Simulation summary

RbLiSiF6 (P312), neutral F interstitial, 27-atom cell | PBEsol+SOC | total spin moment per cell 0.999 μ_B | maximum local spin moment 0.625 μ_B | max. abs. orbital moment on a single atom 0.001 μ_B
orthorhombic Pb5S2Se3 (001) (Immm, #71), 10.6 Å slab | HSEsol | VBM depth below vacuum 4.62 eV
Mg5STe4 (Imm2) | evGW0@r2SCAN | computed band gap 3.54 eV
monoclinic Hf3Zr3CN3 (Cm, #8), neutral zirconium antisite on the hafnium site (next to 3 C and 3 N), 30-atom simulation cell | r²SCAN | density of states N(E) averaged over approximately E_F ± 0.4 eV 0.478 states/eV per atom
tetragonal Ru2Al3 (I4/mmm, #139), molybdenum-for-ruthenium substitution, 1 in every 10 substituted | revTPSS (remark: doubtful: it includes the strain energy of another functional's geometry) | substitution energy 1.83 eV
HfTiTaPd (P4mm), (110) surface, 4.6 Å film | mBEEF | vacuum work function 3.95 eV
trigonal ScAgSe2 (10-10) (P-3m1, #164), 10.0 Å slab | HSE06 | CBM depth below vacuum 4.20 eV
orthorhombic MgCdSTe (Pmm2, #25), bismuth-for-tellurium substitution, 1 in every 8 substituted | HSE06 (remark: doubtful: the cells may be in different spin or electronic states, so their differences needn't come from the stated change) | computed largest gap near E_F 0.751 eV | computed energy gap between occupied and unoccupied states 0.000 eV
orthorhombic Ag2TeS (100) (Cmc21, #36), 11.1 Å slab | SG4 (remark: doubtful: it includes the strain energy of another functional's geometry) | surface energy per unit area 0.31 J/m2
triclinic In2Ga6P3As5 (P1, #1), neutral indium antisite on the gallium site (site 3 of 6), 32-atom supercell, elemental reference states | mBEEF (remark: doubtful: it includes the strain energy of another functional's geometry) | defect formation enthalpy ΔH_f 0.39 eV
epsilon-Fe5Al8, mercury-for-aluminum substitution (11-fold site), 1 in every 16 substituted | r2SCAN+rVV10 | density of states N(E) averaged over approximately E_F ± 0.4 eV 0.405 states/eV per atom | near-E_F spin polarization -44.75 % | total spin moment per cell 17.42 μ_B | maximum local spin moment 2.349 μ_B
orthorhombic Sc2Si3 (100) (Fdd2, #43), 9.0 Å slab | LDA (remark: doubtful: it includes the strain energy of another functional's geometry) | surface energy per unit area 1.44 J/m2
Ba2AgCuO4 (P4/mmm) | SevenNet-0 (machine-learned potential) | incompressibility 76 GPa
orthorhombic Sr4RuGaO8 (Cmmm, #65), sodium-for-strontium substitution (site 2 of 2), x_Na = 25% | HSE06 (remark: not the ground state) | computed largest gap near E_F 1.402 eV | computed energy gap between occupied and unoccupied states 0.000 eV | total spin moment per cell 1.998 μ_B | maximum local spin moment 1.533 μ_B
tetragonal VRuGa (I4mm, #107), molybdenum-for-vanadium substitution, 1 in every 9 substituted | PBEsol | substitution energy 0.61 eV
Sr4RhAg, (010) film, about 14 Å thick (on the ordered crystal's own axes), with Ba for the outermost Sr | vdW-DF-C09 | computed band gap 0.00 eV
orthorhombic LaO2 (Immm, #71) | r²SCAN | cell parameter a 3.737 Å | b-axis length 4.419 Å | unit cell dimension c 12.00 Å
Ag3CuAl2 (P3m1), Si substituting for Al (site 2 of 2), 1 in 8 | OFR2 (remark: doubtful: it includes the strain energy of another functional's geometry) | substitution energy 0.76 eV
rhombohedral Al2PAs (R-3m, #166), neutral arsenic antisite on the phosphorus site, 32-atom supercell, elemental reference states | PET-OMAD-S (machine-learned potential) | defect formation enthalpy ΔH_f 0.34 eV
Ti2Si3C5 (Imm2), Ge substituting for C (next to 4 Si), 1 in 25 | LDA | computed largest gap near E_F 0.362 eV | computed energy gap between occupied and unoccupied states 0.362 eV
orthorhombic Sc3NiZn2 (010) (Cmmm, #65), 6.9 Å slab | r²SCAN | vacuum work function 4.00 eV
triclinic NbSeSI2 (P-1, #2), freestanding sheet, 2-layer | rVV10 | cleavage energy E_cl 0.33 J/m2
MgZnO2 (P-421m), neutral Mg-on-Zn antisite (site 1 of 2), 32-atom cell | B3LYP | computed largest gap near E_F 4.120 eV | computed energy gap between occupied and unoccupied states 4.120 eV; vs experiment: Mg0.5Zn0.5O (alloy): band gap 4.5 eV (film)
Ti2IrCo2PtAl2 (P-4m2) | r²SCAN | net magnetic moment μ 0.38 μ_B/atom